Calculated properties

| formula | theory | remark | distance to the closest Pd atom at the foot of the step [angstrom] | Bader partial charge at the base of the step [e] | absolute Hirshfeld spin moment at the foot of the step [μB] |
|---|---|---|---|---|---|
| Mo adatom at a close-packed Pd(100) step | DFT (PBEsol) | the adatom is metastable, as it's lower once it enters or rearranges the surface | 2.39 | 0.93 | 0.44 |